Crystal, Theory, Length of the Sn-C bond to the dissociating ligand before dissociation [Å], Total Wiberg-Mayer bond index to the leaving ligand, Inverse compliance constant of the breaking bond [N/m], "Q_Bader(L), L = leaving ligand, reactant geometry [e]", Vertical electronic dissociation energy (unrelaxed fragments) [kJ/mol]
gas-phase reaction Sn(tBu)4 → Sn(tBu)3 + tBu, PBE0-D3(BJ), 2.216, 0.81, 166, -0.36, 280